We ran PBEsol+DMFT on rhombohedral Rh$_3$Sn$_4$ (R$\bar{3}$m) and found that its largest paramagnetic-state d-shell local moment at long times is 0.124 Bohr magnetons, its largest unscreened (instantaneous) d-shell local moment is 1.127 Bohr magnetons and its quasiparticle mass enhancement 1/Z is 1.083.
We ran PBEsol+DMFT on trigonal BaIrRhO$_6$ (P$\bar{3}$1c) and found that its largest paramagnetic-state d-shell local moment at long times is 0.000 Bohr magnetons, its largest unscreened (instantaneous) d-shell local moment is 1.281 Bohr magnetons and its quasiparticle mass enhancement 1/Z is 1.013.